DFT results

compound, space group, case, theory, remark, result
Sc2NiIn, P4/mmm, -, PBEsol, -, elastic tensor component C13 77.59 GPa; elastic tensor component C33 116.8 GPa; elastic tensor component C44 55.13 GPa; Poisson's ratio ν_H in the Hill approximation 0.299; v_L (polycrystal) 5.034 km/s; S-wave velocity of the polycrystalline material 2.696 km/s
L12 TaCo3, Pm-3m, "+1.5% biaxial strain in the (001) plane, other dimensions held", PBEsol, -, mean density of states in a window of roughly ±0.2 eV centred on E_F 1.033 states/eV per atom; average Fermi velocity 2.437 10⁵ m/s; E(ε) − E(0) 9.712 meV per atom; average in-plane stress (tensile positive) 8.559 GPa
As2B4NP, "P-4m2, no. 115", -, PBE0-1/3, -, calculated E_gap 2.52 eV
AlCu3, "I4/mmm, no. 139", in the Co3Al lattice, HSE06, without LO-TO splitting, highest optical phonon frequency at Γ 304 cm^-1
Bi4Ga5InNP, "Pmm2, no. 25", -, r2SCAN+D3(BJ), -, calculated E_gap 0.00 eV
In2MgSe6Zn2, "P1, no. 1", under biaxial strain of +2% in the (100) plane, HSE06, -, softest optical mode frequency at q = 0 (negative if unstable) 47.96 cm^-1
Br4CsGeRb, "I4mm, no. 107", -, PBEsol, without LO-TO splitting, highest optical phonon frequency at Γ 130 cm^-1
W2SnSe4STe, Cm, -, LDA, doubtful: it includes the strain energy of another functional's geometry, formation enthalpy -0.32 eV/atom
GaMg2Pd3, "P-3m1, no. 164", -, HSE06, -, calculated E_gap 0.00 eV
BrTeTl3, "C2/m, no. 12", under biaxial strain of +3% in the (100) plane, LDA, -, calculated E_gap 0.37 eV
Bi2N, "I4_1/amd, no. 141", -, BEEF-vdW, -, mean density of states in a window of roughly ±0.2 eV centred on E_F 0.389 states/eV per atom
Ca2N2Cl, C2/c, -, PET-OMAD-S (machine-learned potential), without LO-TO splitting, highest optical phonon frequency at Γ 1310 cm^-1